aluminum nitride, Al-site Zn adjacent to an Al vacancy, charge -1, spin 3/2, about Cs symmetry, nucleus: Al with 4 N at 1.83 to 1.90 Å, 3.86 Å from the atom with the most spin, mean of 2 alike; HSE06; ²⁷Al quadrupolar coupling constant: -6.57 MHz; asymmetry parameter η: 0.59; Voronoi spin population of the atom: 0.003 electrons; net s-electron spin within the atom's projector augmented-wave sphere: -0.003 electrons; Np↑ − Np↓ in the atom's PAW sphere: -0.004 electrons; d contribution to the site's PAW-sphere spin magnetisation: 0.005 electrons